{"formula": "a-SiO2 (4.1 OH/nm²)", "case": "etch step (*O)SiF3 + H2(g) → *OH + SiHF3(g) (H2 breaking the last Si-O back bond; once the site has reacted with 2 HF), four-coordinate Si site, Si-F = 1.56/1.57/1.57 Å and Si-O = 1.60 Å in the initial state, 1.60 Å bond dissociates, 1.45 nm² periodic cell", "xc": "HSE06-D3(BJ)//r²SCAN+rVV10", "remark": "not checked against measurements; a better way to the gas may need less; one patch of a glass that a learned potential made; one site of one small amorphous model; the surface is metastable, as it has a lower form", "desorption energy of the gas-phase product [eV]": 0.43}
{"formula": "β-phase Si3N4 (10-10) surface functionalized with NH2 at 4.5 groups/nm² and NH at 4.5 groups/nm²", "case": "etch step (*N)3Si(NH2) + HF(g) + HF(g) → (*N)2SiF(NH2) + *NH + HF(g) (HF breaking the Si-N back bond, with a second HF as the proton's relay), cell area 1.32 nm²", "xc": "HSE06-D3(BJ)//r²SCAN+rVV10", "remark": "not checked against measurements; a better way to the gas may need less", "desorption energy of the gas-phase product [eV]": 0.87}
{"formula": "Si(111), with one H on each top Si atom", "case": "etch step (*Si)3Si• + Br2(g) → (*Si)3SiBr + Br(g) (the dangling bond taking Br from Br2), 1.15 nm² cell", "xc": "HSE06-D3(BJ)//r²SCAN+rVV10", "remark": "not checked against measurements; its electronic state is in doubt", "desorption energy of the gas-phase product [eV]": 0.44}